When CH₇P₇O₄ (Pc, no. 7) (at 3 GPa) is calculated with r2SCAN+D3(BJ) (remark: doubtful), the mean electron effective mass is 1.59 m_e.